{"compound": "amorphous SiO2 with 4.1 OH per 100 Å² of surface", "system": "dimethylbis(methylcyclopentadienyl)hafnium adsorbed, 1.45 nm² surface unit cell", "method": "HSE06-D3(BJ)//r2SCAN+rVV10", "remark": "not checked against measurements; one patch of a glass that a learned potential made; the slab has a lower form", "molecular adsorption energy (negative if bound) [eV]": -1.22}
{"compound": "InGaZnO4 in the amorphous state", "system": "Ga atom (bonded to 4 O; 3.54 Å from the defect) at an O vacancy holding two H (charge 0; as two H on metals; the missing O was bonded to 1 In and 2 Ga; nearest metals Ga at 2.0 Å, Ga at 2.0 Å, In at 2.4 Å, Zn at 2.9 Å and Zn at 3.0 Å)", "method": "LAK on r2SCAN geometries", "remark": "such values missed their lab check; a learned potential made the glass", "C_Q(⁷¹Ga) [MHz]": 11.9}
{"compound": "pair of neutral Al and Ti atoms in vacuum", "system": "lowest-energy state found, with respect to the isolated atoms", "method": "scalar-relativistic PBE0", "remark": "not checked against measurements", "pair interaction energy at an interatomic distance of 0.15 Å [eV]": 10029.3, "pair interaction energy at an interatomic distance of 0.2 Å [eV]": 5735.6, "pair interaction energy at an interatomic distance of 0.25 Å [eV]": 3615.2, "pair interaction energy at an interatomic distance of 0.3 Å [eV]": 2469.7, "pair interaction energy at an interatomic distance of 0.35 Å [eV]": 1729.0, "pair interaction energy at an interatomic distance of 0.4 Å [eV]": 1209.3}
{"compound": "HfCl4 adsorbed on bare Ge(111), with adatoms and rest atoms (2×2)", "system": "coverage 0.60 per nm², intact", "method": "HSE06-D3//r2SCAN+rVV10", "remark": "the same calculation in r2SCAN+rVV10 missed its lab check", "E_ad (negative values indicate attraction to the surface) [eV]": -1.27}